Formula & Symmetry & Method & Energy spacing of the two uppermost valence bands [eV] \\
\hline
H6LiRuY & F-43m & DFT (r2SCAN) & 0.00 \\
BiK3P2S8 & P2_12_12_1 & r²SCAN+rVV10 & 0.00 \\
C8H12CdCl2N6O6 & P-1 & r²SCAN+rVV10 & 0.00 \\
K3Nb3O13Si2 & P-62c & DFT (r2SCAN) & 0.00 \\
SSeY & Immm & DFT (r2SCAN) & 0.05 \\
BaF2INa & P4mm & r²SCAN+rVV10 & 0.00 \\
BaS4Tb2 & Pnma & r²SCAN+rVV10 & 0.01 \\
AuCsRbSb & P2_1/m & r²SCAN+rVV10 & 0.71 \\
N6Sr7Ti & Pbcn & DFT (r2SCAN) & 0.00 \\
AgCs3Se & P2_1/m & r²SCAN+rVV10 & 2.15 \\
F7KLu2 & Cmmm & DFT (r2SCAN) & 0.00 \\
BaSrCaBr6 & P-31c & r²SCAN+rVV10 & 0.03 \\
SrGa2SnO6 & R-3 & DFT (r2SCAN) & 0.00 \\
F7Mg2Tl3 & I4/mmm & DFT (r2SCAN) & 0.22 \\
TlAg2InCl6 & R3 & r²SCAN+rVV10 & 0.00 \\
Ba2HIO6 & Cm & DFT (r2SCAN) & 0.13 \\
Br6CsTl5 & C2/m & r²SCAN+rVV10 & 0.27 \\
Fe3Ge2V2 & R3m & DFT (r2SCAN) & 0.00 \\
C16H14N2O4 & P-1 & r²SCAN+rVV10 & 0.16 \\
MgP2RaSr & Cmc2_1 & r²SCAN+rVV10 & 0.03 \\
dithionitronium hexafluoroarsenate ((NS2)(AsF6)) & C2/m & r²SCAN+rVV10 & 0.10 \\
KLi2I3 & P-4m2 & r²SCAN+rVV10 & 0.01 \\
Sc2O2Se & P-3m1 & DFT (r2SCAN) & 0.00 \\
CdMgS2 & I4_1/amd & DFT (r2SCAN) & 0.00 \\
Mg2N2Zn & I4/mmm & DFT (r2SCAN) & 0.00 \\
Br2CsTl & R-3m & r²SCAN+rVV10 & 0.77 \\
BrIK & I4/mmm & r²SCAN+rVV10 & 0.00 \\
Cl8Cs4K3Rb & R-3m & r²SCAN+rVV10 & 0.00 \\
MoNa2S4 & P2_1/m & r²SCAN+rVV10 & 0.06 \\
Br6CaKSc & P-31c & r²SCAN+rVV10 & 0.00 \\
K3Nb2S11 & C2/c & r²SCAN+rVV10 & 0.00 \\
AgCeLiSe3 & P2_1/m & DFT (r2SCAN) & 0.20 \\